Computed values

- hexagonal HoCuIn (P$\bar{6}$2m, No. 189): DFT-r2SCAN reflectance (450 nm) 50 %, reflectance (550 nm) 55 %, reflectance (633 nm) 53 %, reflectance (650 nm) 55 %